Q: What does mBJ give for orthorhombic ordered Cd0.75Hg0.25S in Amm2 ((010) in-plane biaxial strain of +1.5%)?
A: The median photon energy hν for optical transitions is 6.776 eV.

Task: estimate the DFT-PBEsol result for chalcopyrite silver aluminium selenide.
Answer: median photon energy hν for optical transitions 4.912 eV

Task: estimate the DFT-r2SCAN result for cubic double perovskite strontium aluminum tantalate.
Answer: median photon energy hν for optical transitions 9.713 eV

Q: What does LAK give for orthorhombic PbGe2SSe2 in Imm2?
A: The median photon energy hν for optical transitions is 3.485 eV.

Q: What does DFT-r2SCAN give for orthorhombic SrPbGeSe4 in Ama2?
A: The median photon energy hν for optical transitions is 4.625 eV.

Q: What does DFT-r2SCAN give for NaBe2Zn2P3 in C2/m (R-3m order with 67% unlike pairs)?
A: The median photon energy hν for optical transitions is 4.779 eV.

Q: What does DFT-PBEsol give for Ba2MgSeO6 in Fm-3m (-1.2% biaxial strain in the (001) plane)?
A: The median photon energy hν for optical transitions is 9.188 eV, the strain energy Es is 2.712 meV/atom and the mean in-plane stress (negative in compression) is -2.731 GPa.

Task: estimate the DFT (LDA) result for monoclinic TiSeS4 in P2/m ((100)-plane biaxial strain: -3.6%, cell clamped out of plane).
Answer: median photon energy hν for optical transitions 1.966 eV

Task: estimate the DFT-r2SCAN result for trigonal strontium bismuth oxide (SrBi2O6) in P-31m (+3% [11-20] uniaxial strain, lateral dimensions fixed).
Answer: median photon energy hν for optical transitions 7.180 eV, strain energy Es 7.302 meV/atom and uniaxial stress σ (positive in tension) 5.123 GPa

Q: What does MGGAC give for cubic rubidium indium bismuth bromide (Rb2InBiBr6) in Fm-3m (constrained to the Rb2InBiI6 lattice)?
A: The median photon energy hν for optical transitions is 5.246 eV.

Task: estimate the HSE06+BSE result for trigonal SnPbMg2Se2Te2 in P3m1 ((0001) in-plane biaxial strain of -1%).
Answer: median photon energy hν for optical transitions 3.710 eV

Q: What does DFT-PBEsol give for tetragonal BaYbCu2Se2F2 in P4mm (constrained to the BaEuCu2Se2F2 lattice)?
A: The median photon energy hν for optical transitions is 4.882 eV.